{"compound": "Mg2CdZnSe4", "space_group": "Cm", "method": "HSE06", "volume [Å³ per atom]": 26.2}